Computed values

- Li2Mg in Cmcm: rSCAN mean density of states in a window of roughly ±0.4 eV centred on EF 0.461 states/eV per atom